DFT results

crystal, space group, system, theory, remark, result
dry ice (carbon dioxide), -, at 6 GPa, LAK, -, calculated smallest direct gap 7.757 eV
WZrSe3Te, P-3m1, -, DFT-LDA, -, D(E) averaged from about 0.4 eV below to about 0.4 eV above EF 0.257 states/eV per atom
Ni3Ge4, "R-3m, #166", on the lattice of Ir3Ge4, r²SCAN, -, nearest-neighbor distance averaged over all atoms 2.502 Å; average of the 8 shortest interatomic distances from the Ni site 2.578 Å
Mg2Al, "C2/c, #15", -, HSE, -, calculated band-gap energy 0.00 eV
UAg2Si2, I4/mmm, -, PBEsol+SOC, -, net magnetization 0.00 μB/atom
Nb4Zn3, "P6/mmm, #191", -, GGA-PBEsol, -, lowest optical-branch frequency at the BZ center (negative for an imaginary mode) 132.7 cm-1
HfMoVS6, P312, -, PET-OMat-S (machine-learned potential), doubtful: it includes the strain energy of another functional's geometry, formation energy -0.94 eV/atom
C5H4N2Se2, "P2_1/m, #11", +1% biaxial strain in the (010) plane, r²SCAN+rVV10, -, average volume per atom 11.9 Å³ per atom
Zr2TiSe3Te3, "P3m1, #156", at 3 GPa, DFT-LDA, -, D(E) averaged from about 0.2 eV below to about 0.2 eV above EF 0.313 states/eV per atom
V12Cu3Ni, I4/mmm, on the lattice of Ti12Cu3Ni, HSE, -, calculated band-gap energy 0.00 eV
Y2Co8SiGe, "Immm, #71", -, GGA-PBEsol, -, net magnetization 0.52 μB/atom
Ca2CN2H2, "P-3m1, #164", -, AM05, without LO-TO splitting, highest-frequency Γ mode without LO–TO splitting 2128 cm-1
SnZr3S4Se4, "P3m1, #156", -, r²SCAN+rVV10, -, calculated band-gap energy 0.00 eV
ScTe, P63/mmc, +1% biaxial strain in the (0001) plane, r²SCAN, -, lattice strain perpendicular to the (0001) planes -1.041 %
Ca4Zn2As2BiSb, "Cm, #8", -, PET-OMAD-S+D3(BJ) (machine-learned potential), -, K0 48 GPa
Ni8N, "Fm-3m, #225", +1% uniaxial strain along [001], GGA-PBEsol, -, average volume per atom 10.0 Å³ per atom